Simulation summary

The (10-1) surface of La2RhAu (P21/m) was studied in r²SCAN, where its surface energy equals 0.86 J/m². Within r²SCAN, a (11$\bar{2}$4)-oriented surface of barium aluminum borate difluoride (BaAl(BO$_3$)F$_2$) (P$\bar{6}$2c, No. 190) is found to have a surface energy of 0.80 J/m². Within r²SCAN+rVV10, CdIn$_2$SiAs$_4$(001) surface (I$\bar{4}$2m, No. 121) is found to have a surface energy of 0.89 J/m². Within r²SCAN, Co$_6$Si$_2$B(20$\bar{2}$1) surface (P$\bar{6}$2m, No. 189) is found to have a surface energy of 2.35 J/m². ZrNbRh$_6$(111) surface (Fm$\bar{3}$m, No. 225) was studied in r²SCAN, where its surface energy equals 2.42 J/m². Nb$_5$Ge$_4$(100) surface (Pnma, No. 62) was studied in GGA-PBEsol, where its surface energy equals 1.83 J/m². AlB2-type hafnium diboride(11$\bar{2}$2) surface (P6/mmm, No. 191) was studied in r²SCAN, where its surface energy equals 3.18 J/m². Within r²SCAN, Al$_6$C$_3$N$_2$(0001) surface (R$\bar{3}$m, No. 166) is found to have a surface energy of 1.17 J/m².